| compound | system | method | remark | result |
|---|---|---|---|---|
| cyclo[C(CCHO)CCHCHCH]* → cyclo[C(CCO)CCHCHCH]* + H* on Rh(211) | - | RPBE//rev-vdW-DF2 | not checked against measurements | reaction energy for separately adsorbed reactants and products -0.17 eV |
| cyclo[C(CHC)CHCHCHCH]* → cyclo[C(CC)CHCHCHCH]* + H* on Mo(110) | - | optB88-vdW//rev-vdW-DF2 | not checked against measurements | reaction energy for separately adsorbed reactants and products -0.15 eV |
| Si(111), with one H on each top Si atom | etch step (*Si)GeHCl2 → *SiCl + GeHCl(g) (GeHCl leaving), 1.15 nm² cell | HSE06-D3(BJ)//r2SCAN+rVV10 | not checked against measurements | ΔEr for forming the adsorbed products, before they desorb 0.91 eV |
| the reaction Mo(PF3)6* → Mo(PF3)5* + PF3* on Si-terminated tetragonal MoSi2(112) | - | rev-vdW-DF2 | this method puts whole depositions too far uphill | reaction energy for separately adsorbed reactants and products -0.23 eV |
| NH2/NH-terminated amorphous Si3N4 (4.3 NH2/nm², 4.3 NH/nm²) | reaction [C2H3O2]* + Hf(OtBu)4 → OtBu* + [C2H3O2]Hf(OtBu)3 (Hf(OtBu)4 = tetrakis(tert-butoxo)hafnium) at a full inhibitor layer of acetic acid (bound by AcOH + NH2* → C2H3O2* + NH3; 4.3 per nm²), 1.16 nm² periodic slab model | HSE06-D3(BJ)//r2SCAN+rVV10 | not checked against measurements; its edge-sharing tetrahedra may be unusually reactive; one patch of a glass that a learned potential made; the slab has a lower form | adsorbed-product state energy with respect to the isolated reactants -0.62 eV; reaction energy from the separated reactants to the separated products 0.06 eV |
| Ti(0001) with 5.1 Cl/nm² on the terrace | etch step *TiCl + *Cl → TiCl2(g) (the Ti is an adatom, and takes Cl from the terrace), in-plane supercell area: 1.19 nm2 | RPBE//r2SCAN+rVV10 | not checked against measurements; its electronic state is in doubt; r2SCAN+rVV10's magnetism here may be an artefact | ΔEr for forming the adsorbed products, before they desorb -0.17 eV; energy change to the adsorbed product in its lowest-energy binding mode found -0.27 eV |
| Ag(111) with 3.5 Cl per nm² on its terrace | etch step *AgCl + *Cl → AgCl2(g) (the Ag is an adatom, and takes Cl from the terrace), 1.15 nm² cell | RPBE//r2SCAN+rVV10 | not checked against measurements | energy change to the adsorbed product in its lowest-energy binding mode found -0.34 eV |
| fragmentation of adsorbed SiHCH3 into CH3 and SiH adspecies on Si-terminated Mo3Si(110) | - | r2SCAN+rVV10//rev-vdW-DF2 | not checked against measurements | reaction energy for separately adsorbed reactants and products 0.38 eV |